Computed values

At the r2SCAN meta-GGA level, Sr3Zn3Al [P-1] shows a density of electronic states g(E) within roughly 0.4 eV on either side of the Fermi level of 0.651 states/eV per atom. According to DFT (PBEsol), Cu2Pd3O8 [Imm2] has a mean Pd–neighbor distance (4 nearest neighbors) of 2.040 Å. According to HSE06 hybrid DFT, the (100) surface plane of potassium manganese fluoride [P21/m] (film thickness 8.8 Å) (remark: not the ground state) has a largest on-site spin moment of 4.446 μB. According to SOGGA, the (101) surface plane of Sr2BiF2 [I4/mmm] (film thickness 15.5 Å) has a calculated band gap of 0.00 eV. According to r2SCAN meta-GGA, the (11-20) surface plane of Sc2O [P-3m1] (film thickness 4.8 Å) has a work function φ of 3.08 eV. At the DFT (PBEsol) level, RuIrS4 [P21/c] shows a longitudinal sound velocity v_l (polycrystalline) of 6.671 km s⁻¹, a transverse acoustic velocity v_T in polycrystalline form of 3.908 km s⁻¹ and an elastic-constant Debye temperature T_D of 525.7 K. At the MACE-MPA-0 (machine-learned potential) level, Ag5Cu3 [I4mm] shows an elastic modulus C44 of 47.74 GPa, a VRH Poisson's ratio of 0.358, a longitudinal sound velocity v_l (polycrystalline) of 3.741 km s⁻¹, a transverse acoustic velocity v_T in polycrystalline form of 1.761 km s⁻¹ and an elastic-constant Debye temperature T_D of 234.9 K. At the DFT (PBEsol) level, the (11-20) surface of CaGeO3 [R-3] (10.3 Å film) shows an electron affinity of 3.10 eV. According to DFT (PBEsol), the point defect As_Sb (next to 2 Ga and 2 In) in InGa4P2Sb3 [Cm] (sublattice concentration 1/9) has a ΔE_sub of -0.42 eV. At the r2SCAN meta-GGA level, a neutral Sr vacancy in SrAuBi [F-43m] (24-atom cell) shows a maximum host-atom displacement of 0.699 Å. At the r2SCAN meta-GGA level, the (11-20) surface plane of AlBAs2 [R3m] (film thickness 5.5 Å) shows a surface formation energy of 0.75 J/m^2. At the SevenNet-l3i5 (machine-learned potential) level, Mn3FeSe4F4 [P3m1] (remark: doubtful: it includes the strain energy of another functional's geometry) shows an energy of mixing ΔE_mix (reference states: MnSeF and FeSeF, both in space group P3m1) of -4.340 meV atom⁻¹. According to DFT (PBEsol), Co5Ga [C2/m] has a heat of formation of -0.07 eV per atom. At the vdW-DF-cx level, the point defect In_Mg in MgGa [Cmcm] (sublattice concentration 1/12) shows a density of electronic states g(E) within roughly 0.4 eV on either side of the Fermi level of 0.278 states/eV per atom. According to DFT (PBEsol), the (11-20) surface of InSbTe2 [R3m] (6.4 Å film) has an average nearest-neighbor distance ⟨d_NN⟩ of 2.890 Å, a z_max − z_min of the slab's atomic positions of 4.223 Å and a closest atom–atom distance of 2.786 Å. At the HSE06+BSE level, a sheet of ScAgP2Se6 [P-31c] (1 layer) shows a ground-state direct-exciton binding energy of 0.845 eV and a first bright exciton energy E_X of 2.004 eV. At the HSE06 hybrid DFT level, the (110) surface plane of MgTi4Rh5 [P4/mmm] (film thickness 4.4 Å) shows a density of electronic states g(E) within roughly 0.2 eV on either side of the Fermi level of 0.525 states/eV per atom. According to vdW-DF3-opt2, AuCuIn2Te4 [I-4] has an isotropic shear modulus μ (Hill approximation) of 16.00 GPa, an E_Hill of 43.11 GPa, an elastic modulus C11 of 59.83 GPa, an elastic modulus C12 of 40.64 GPa and an elastic modulus C13 of 40.52 GPa. According to r2SCAN+D4, the (110) surface of MgZnS2 [I-42d] (5.9 Å film) has a valence band maximum below the vacuum level of 6.31 eV. At the r2SCAN meta-GGA level, the (11-20) surface of ZrTiAs2 [R3m] (3.7 Å film) shows a work function φ of 4.37 eV. At the PET-OMat-S (machine-learned potential) level, KLiMnCl6 [P312] shows an isotropic shear modulus μ (Hill approximation) of 6.48 GPa, an E_Hill of 16.81 GPa, an elastic modulus C11 of 25.24 GPa, an elastic modulus C12 of 10.29 GPa, an elastic modulus C13 of 8.48 GPa and an elastic modulus C33 of 20.11 GPa. According to DFT (PBEsol), Re substituting for Ga in hexagonal InGaO3 [P63/mmc] (1 in 6) has a cell parameter a of 3.362 Å, a c-axis lattice parameter of 12.11 Å, an average distance from the dopant site to its 5 nearest neighbors of 2.017 Å and a relative change in volume per atom of 1.851 %. At the HSE06 hybrid DFT level, Mg4CdBeS3Te3 [Cm] (remark: doubtful: it includes the strain energy of another functional's geometry) shows an energy of mixing ΔE_mix (reference states: Cd5BeS3Te3 and Mg5BeS3Te3, both in space group Cm) of 11.01 meV atom⁻¹. At the r2SCAN meta-GGA level, ScPt5Ge [P4/mmm] shows a volume per atom of 16.1 Å³/atom.